Computed values

DFT (r2SCAN) gives an interstitial P atom in Ti₂AlC (space group P6₃/mmc, No. 194) (p(PH₃) = p(H₂) = 1 bar, assuming no compound formation) (remark: not checked against measurements; beyond the dilute limit, so only a formal value) a log10 of the solubility in P atoms per host atom (100 °C) of 7.7, a log10 of the solubility in P atoms per host atom (400 °C) of 4.5 and a log10 of the solubility in P atoms per host atom (800 °C) of 3.2.
r²SCAN+rVV10 on rescaled r²SCAN geometries gives interstitial P in TiN (space group Fm-3m) (P takes a site of N and pushes that atom out, under 1 bar of P2, if no compound forms) (remark: not checked against measurements; the small cell strains the interstitial, raising its energy) a log10 of the solubility in P atoms per host atom (100 °C) of -104.6, a log10 of the solubility in P atoms per host atom (400 °C) of -59.9 and a log10 of the solubility in P atoms per host atom (800 °C) of -39.1.
r²SCAN+rVV10 on rescaled r²SCAN geometries gives an interstitial P atom in HfN (space group Fm3̄m, No. 225) (P on the N site with the host atom pushed off it, p(P2) = 1 bar, assuming no compound formation) (remark: not checked against measurements; the small cell strains the interstitial, raising its energy) a log10 of the solubility in P atoms per host atom (100 °C) of -74.9, a log10 of the solubility in P atoms per host atom (400 °C) of -43.6 and a log10 of the solubility in P atoms per host atom (800 °C) of -29.0.